ωB97M-V/C-PCM//B3LYP-D4 gives the oxidation by aqueous H2SO5 of the Si–Si bond in silicon modeled as a SiH(SiH3)2–SiH3 cluster (3 further explicit waters, etchant at 1 mol/L, its parts already together, one-step oxidation) (remark: this method missed its lab check; the change with temperature is unreliable; probably too high, as this functional overestimates saddles with a long O-O bond) a log10 of the Eyring rate per bond in s⁻¹ (80 °C, 1 mol/L of preassociated etchant) of -9.8 and a log10 of the Eyring rate per bond in s⁻¹ (130 °C, 1 mol/L of preassociated etchant) of -8.1.

DLPNO-CCSD(T)/CBS//B3LYP-D4 plus ωB97M-V/SMD solvation predicts that the aqueous cleavage of the Si-N bond of Si(NH2)3-NH2 (a cluster model of silicon nitride) by OH⁻ (3 further explicit waters, etchant at 1 mol/L, associative path) (remark: this method missed its lab check; the change with temperature is unreliable; ωB97M-V's Si-N barriers are far below those from measured etch rates) has a log10 of the Eyring rate per bond in s⁻¹ (80 °C, 1 mol/L of etchant) of 0.2.

r²SCAN-D4/SMD//B3LYP-D4 gives the aqueous cleavage of the Si-O bond of Si(CH3)2-O in the ring Si(CH3)2O(SiH2O)2 (a cluster model of a low-k organosilicate) by water (helped by H3PO4) (3 further explicit waters, etchant at 1 mol/L, direct path with no adduct) (remark: this method missed its lab check; the change with temperature is unreliable) a log10 of the Eyring rate per bond in s⁻¹ (80 °C, 1 mol/L of etchant) of -2.1 and a log10 of the Eyring rate per bond in s⁻¹ (160 °C, 1 mol/L of etchant) of -1.2.

PBE0-D3(BJ)/SMD//B3LYP-D4 predicts that H3PO4-promoted aqueous Ge-Ge hydrolysis in germanium modeled as the GeH2(GeH3)-GeH3 cluster (3 further explicit waters, etchant at 1 mol/L, direct path with no adduct) (remark: this method missed its lab check; the change with temperature is unreliable; ωB97M-V's barriers for Ge and SiGe are far above those from measured etch rates) has a log10 of the Eyring rate per bond in s⁻¹ (80 °C, 1 mol/L of etchant) of -15.2 and a log10 of the Eyring rate per bond in s⁻¹ (160 °C, 1 mol/L of etchant) of -11.9.

PBE0-D3(BJ)/SMD//B3LYP-D4 gives the splitting of the silicon model compound Si(SiH3)2(OH)-SiH3 at the Si-Si bond by the F⁻ anion in water (6 further explicit waters, etchant at 1 mol/L, associative path) (remark: this method missed its lab check; the change with temperature is unreliable; rough, as its top isn't a saddle) a log10 of the Eyring rate per bond in s⁻¹ (80 °C, 1 mol/L of etchant) of 1.1.

ωB97M-V/C-PCM//B3LYP-D4 gives Si–Si bond cleavage in the silicon cluster model Si(SiH3)(OH)2-SiH3 by aqueous HO2⁻ with the O–O bond left intact (3 further explicit waters, etchant at 1 mol/L, associative path) (remark: this method missed its lab check; the change with temperature is unreliable) a log10 of the Eyring rate per bond in s⁻¹ (80 °C, 1 mol/L of etchant) of 8.7.

LC-ωPBE-D3(BJ)/SMD//B3LYP-D4 predicts that the aqueous cleavage of the Zr-N bond of Zr(OH)3-NH2 (a cluster model of the oxidised surface of a nitride of Zr) by water (3 further explicit waters, in pure water, hydrolysis) (remark: this method missed its lab check; the change with temperature is unreliable; the metal has fewer neighbors than in many solids, so may react far more easily than its film; the metal may hold too few waters; ωB97M-V's barriers on metals are below measured ones) has a log10 of the Eyring rate per bond in s⁻¹ (80 °C, in pure water) of 5.6 and a log10 of the Eyring rate per bond in s⁻¹ (160 °C, in pure water) of 6.9.

LC-ωPBE-D3(BJ)/SMD//B3LYP-D4 gives the aqueous cleavage of the Si-H bond of Si-H on the dimer of a nine-atom cage cut from Si(100) and capped with H (a cluster model of silicon) by OH⁻ (3 further explicit waters, etchant at 1 mol/L, associative path) (remark: this method missed its lab check; the change with temperature is unreliable) a log10 of the Eyring rate per bond in s⁻¹ (80 °C, 1 mol/L of etchant) of -0.8.

ωB97M-V/C-PCM//B3LYP-D4 predicts that the aqueous cleavage of the Si-O bond of Si(CH(CH3)2)(OH)2-OSiH3 (a cluster model of a low-k film or a silane's monolayer) by F⁻ (3 further explicit waters, etchant at 1 mol/L, associative path) (remark: this method missed its lab check; the change with temperature is unreliable) has a log10 of the Eyring rate per bond in s⁻¹ (80 °C, 1 mol/L of etchant) of 1.0.

LC-ωPBE-D3(BJ)/SMD//B3LYP-D4 gives the aqueous cleavage of the Si-Si bond of Si(OH)-Si across the dimer of a nine-atom cage cut from Si(100) and capped with H (a cluster model of silicon) by HF (3 further explicit waters, etchant at 1 mol/L, associative path) (remark: this method missed its lab check; the change with temperature is unreliable) a log10 of the Eyring rate per bond in s⁻¹ (80 °C, 1 mol/L of etchant) of 0.0.

DLPNO-CCSD(T)/CBS//B3LYP-D4 plus ωB97M-V/SMD solvation predicts that the aqueous SiHF2-GeH3 + HF reaction (Si–Ge cleavage, SiGe cluster model) (3 further explicit waters, etchant at 1 mol/L, associative path) (remark: this method missed its lab check; the change with temperature is unreliable; ωB97M-V's barriers for Ge and SiGe are far above those from measured etch rates) has a log10 of the Eyring rate per bond in s⁻¹ (80 °C, 1 mol/L of etchant) of 1.1.

ωB97M-V/C-PCM//B3LYP-D4 predicts that neutral aqueous hydrolysis of Si(CH3)(OH)2–NHSiH3 (a cluster mimicking SiCN) at the Si–N bond (3 further explicit waters, in pure water, associative path) (remark: this method missed its lab check; the change with temperature is unreliable; ωB97M-V's Si-N barriers are far below those from measured etch rates) has a log10 of the Eyring rate per bond in s⁻¹ (80 °C, in pure water) of -3.7 and a log10 of the Eyring rate per bond in s⁻¹ (160 °C, in pure water) of -2.4.

LC-ωPBE-D3(BJ)/SMD//B3LYP-D4 gives the aqueous cleavage of the Si-N bond of Si(NHSiH3)2F-NHSiH3 (a cluster model of silicon nitride) by H2O2 (keeping its O-O bond) (3 further explicit waters, etchant at 1 mol/L, associative path) (remark: this method missed its lab check; the change with temperature is unreliable; ωB97M-V's Si-N barriers are far below those from measured etch rates) a log10 of the Eyring rate per bond in s⁻¹ (80 °C, 1 mol/L of etchant) of 0.4.

ωB97M-V/C-PCM//B3LYP-D4 gives the aqueous cleavage of the Si-Si bond of Si(SiH3)F2-SiH3 (a cluster model of silicon) by water (helped by HF) (3 further explicit waters, etchant at 1 mol/L, associative path) (remark: this method missed its lab check; the change with temperature is unreliable) a log10 of the Eyring rate per bond in s⁻¹ (80 °C, 1 mol/L of etchant) of -5.5.

ωB97M-V/C-PCM//B3LYP-D4 gives aqueous Si-N acid hydrolysis of Si(OH)3-NHSiH3 (SiN cluster model) with H3O⁺ (3 further explicit waters, etchant at 1 mol/L, associative path) (remark: this method missed its lab check; the change with temperature is unreliable; ωB97M-V's Si-N barriers are far below those from measured etch rates) a log10 of the Eyring rate per bond in s⁻¹ (80 °C, 1 mol/L of etchant) of 4.7 and a log10 of the Eyring rate per bond in s⁻¹ (160 °C, 1 mol/L of etchant) of 4.2.

DLPNO-CCSD(T)/CBS//B3LYP-D4 plus ωB97M-V/SMD solvation gives aqueous-phase Si–Cl cleavage through HF attack on a Si(SiH3)3–Cl cluster representing silicon after halogen etching (3 further explicit waters, etchant at 1 mol/L, associative path) (remark: this method missed its lab check; the change with temperature is unreliable; rough, as its top isn't a saddle; a lower path may exist) a log10 of the Eyring rate per bond in s⁻¹ (80 °C, 1 mol/L of etchant) of 0.5.

PBE0-D3(BJ)/SMD//B3LYP-D4 gives the aqueous cleavage of the Si-Cl bond of SiH3-Cl by water (3 further explicit waters, in pure water, associative path) (remark: this method missed its lab check; the change with temperature is unreliable) a log10 of the Eyring rate per bond in s⁻¹ (80 °C, in pure water) of 9.0 and a log10 of the Eyring rate per bond in s⁻¹ (160 °C, in pure water) of 8.6.

LC-ωPBE-D3(BJ)/SMD//B3LYP-D4 predicts that the aqueous In(OH)F(H2O)-OIn(OH)2(H2O) + H3PO4 reaction (In–O cleavage, In2O3 cluster model) (3 further explicit waters, etchant at 1 mol/L, a path on which the metal first binds the new group) (remark: this method missed its lab check; the change with temperature is unreliable; the metal has fewer neighbors than in many solids, so may react far more easily than its film; the metal may hold too few waters; ωB97M-V's barriers on metals are below measured ones; forms with a further bridge, which can be much lower, were left out) has a log10 of the Eyring rate per bond in s⁻¹ (80 °C, 1 mol/L of etchant) of 6.3 and a log10 of the Eyring rate per bond in s⁻¹ (160 °C, 1 mol/L of etchant) of 7.4.

ωB97M-V/C-PCM//B3LYP-D4 gives Si–O bond cleavage in the silicon oxynitride cluster model Si(NHSiH3)2(OH)-OSiH3 by H3PO4 in aqueous solution (3 further explicit waters, etchant at 1 mol/L, associative path) (remark: this method missed its lab check; the change with temperature is unreliable) a log10 of the Eyring rate per bond in s⁻¹ (80 °C, 1 mol/L of etchant) of 0.2 and a log10 of the Eyring rate per bond in s⁻¹ (160 °C, 1 mol/L of etchant) of 0.2.

PBE0-D3(BJ)/SMD//B3LYP-D4 predicts that the aqueous cleavage of the Si-Si bond of Si(SiH3)(PH2)(OH)-SiH3 (a cluster model of silicon with phosphorus) by water (3 further explicit waters, in pure water, associative path) (remark: this method missed its lab check; the change with temperature is unreliable) has a log10 of the Eyring rate per bond in s⁻¹ (80 °C, in pure water) of -4.1 and a log10 of the Eyring rate per bond in s⁻¹ (160 °C, in pure water) of -2.6.

LC-ωPBE-D3(BJ)/SMD//B3LYP-D4 gives HF-mediated Si–N bond scission in aqueous solution at a SiH-NH vertex of the Si4(NH)6 cage (silicon nitride cluster model, H on the other vertices) (3 further explicit waters, etchant at 1 mol/L, associative path) (remark: this method missed its lab check; the change with temperature is unreliable; ωB97M-V's Si-N barriers are far below those from measured etch rates) a log10 of the Eyring rate per bond in s⁻¹ (80 °C, 1 mol/L of etchant) of 8.9.

r²SCAN-D4/SMD//B3LYP-D4 gives the aqueous cleavage of the Zr-O bond of Zr(OH)3-OZr(OH)3 (a cluster model of ZrO2) by H2O2 (keeping its O-O bond) (3 further explicit waters, etchant at 1 mol/L, a path on which the metal first binds the new group) (remark: this method missed its lab check; the change with temperature is unreliable; the metal has fewer neighbors than in many solids, so may react far more easily than its film; the metal may hold too few waters; ωB97M-V's barriers on metals are below measured ones; forms with a further bridge, which can be much lower, were left out) a log10 of the Eyring rate per bond in s⁻¹ (80 °C, 1 mol/L of etchant) of 4.3.

LC-ωPBE-D3(BJ)/SMD//B3LYP-D4 gives the oxidative attack of aqueous HO2⁻ on the Si–Ge bond of the SiH2F–GeH3 cluster model of SiGe (3 further explicit waters, etchant at 1 mol/L, multistep oxidation) (remark: this method missed its lab check; the change with temperature is unreliable; another path, with a much lower barrier, may be taken instead; ωB97M-V's barriers for Ge and SiGe are far above those from measured etch rates) a log10 of the Eyring rate per bond in s⁻¹ (80 °C, 1 mol/L of etchant) of 4.7.

DLPNO-CCSD(T)/CBS//B3LYP-D4 plus ωB97M-V/SMD solvation predicts that the aqueous cleavage of the Si-Si bond of SiH2(OH)-Si(OH)3 (a cluster model of silicon) by OH⁻ (3 further explicit waters, etchant at 1 mol/L, associative path) (remark: this method missed its lab check; the change with temperature is unreliable) has a log10 of the Eyring rate per bond in s⁻¹ (80 °C, 1 mol/L of etchant) of 4.7.